Simulation summary

Q: What does DFT-r2SCAN give for boron substituting for silicon with added hydrogen close to the interface between HfO2 and Si(001) (in the silicon, 3.1 Å away from interface 1 with HfO2, top (001) face) (remark: one site in one model; the passivant doesn't stay bonded at the defect; its depth differs with its charge; not checked against measurements)?
A: The binding energy (positive if bound) relative to interstitial H 7.9 Å into the Si (Fermi level at the VBM of Si) is 1.20 eV, the binding energy (positive if bound) relative to interstitial H 7.9 Å into the Si (Fermi level at mid-gap of Si) is 1.20 eV and the binding energy (positive if bound) relative to interstitial H 7.9 Å into the Si (Fermi level at the CBM of Si) is 0.82 eV.